Calculated properties

When V5Se4 (space group C2/m) is calculated with r2SCAN, the density ρ is 5.73 g/cm3, the energy above the lowest-energy combination of other phases is 63 meV atom⁻¹, the cohesive energy E_c is 4.60 eV atom⁻¹ and the total density of states (TDOS) at E_F is 0.02 per eV per atom.
We ran r2SCAN on TiSiO4 (space group I41/amd) (spin-restricted) and found that its density ρ is 4.00 g/cm3 and its cohesive energy E_c is 6.51 eV atom⁻¹.